Crystal & System & Functional & Shortest adsorbate–surface N–Ta distance [Å] & Largest adsorption-induced change in N-N bond length [Å] & Maximum adsorption-induced N–H bond length change [Å] \\
\hline
N2H4 adsorbed on bare Ta(110) & coverage 0.81 per nm², intact & r²SCAN+rVV10 & 2.34 & 0.028 & 0.009 \\